{"formula": "ZrTi2GaC", "sg": "P4/mmm", "xc": "r2SCAN meta-GGA", "optical reflectivity R at 450 nm [%]": 56, "optical reflectivity R at 550 nm [%]": 52, "optical reflectivity R at 633 nm [%]": 47, "optical reflectivity R at 650 nm [%]": 46}
{"formula": "LaCuZn11", "sg": "C2/m", "xc": "r2SCAN meta-GGA", "optical reflectivity R at 450 nm [%]": 71, "optical reflectivity R at 550 nm [%]": 71, "optical reflectivity R at 633 nm [%]": 68, "optical reflectivity R at 650 nm [%]": 68}
{"formula": "In3Al", "sg": "R-3m", "xc": "r2SCAN meta-GGA", "optical reflectivity R at 450 nm [%]": 93, "optical reflectivity R at 550 nm [%]": 92, "optical reflectivity R at 633 nm [%]": 92, "optical reflectivity R at 650 nm [%]": 92}
{"formula": "La2Au4GeSi3", "sg": "P-4m2", "xc": "r2SCAN meta-GGA", "optical reflectivity R at 450 nm [%]": 54, "optical reflectivity R at 550 nm [%]": 54, "optical reflectivity R at 633 nm [%]": 50, "optical reflectivity R at 650 nm [%]": 49}
{"formula": "Sr2RhIrSi2", "sg": "P-4m2", "xc": "r2SCAN+rVV10", "optical reflectivity R at 450 nm [%]": 33, "optical reflectivity R at 550 nm [%]": 42, "optical reflectivity R at 633 nm [%]": 48, "optical reflectivity R at 650 nm [%]": 50}
{"formula": "Sr2Ir4Ge3Sb", "sg": "P-4m2", "xc": "r2SCAN meta-GGA", "optical reflectivity R at 450 nm [%]": 45, "optical reflectivity R at 550 nm [%]": 52, "optical reflectivity R at 633 nm [%]": 59, "optical reflectivity R at 650 nm [%]": 60}
{"formula": "CaYPd2", "sg": "Fm-3m", "xc": "r2SCAN meta-GGA", "optical reflectivity R at 450 nm [%]": 38, "optical reflectivity R at 550 nm [%]": 55, "optical reflectivity R at 633 nm [%]": 68, "optical reflectivity R at 650 nm [%]": 70}
{"formula": "LaCeVN4", "sg": "Cmcm", "xc": "r2SCAN meta-GGA", "optical reflectivity R at 450 nm [%]": 38, "optical reflectivity R at 550 nm [%]": 39, "optical reflectivity R at 633 nm [%]": 40, "optical reflectivity R at 650 nm [%]": 40}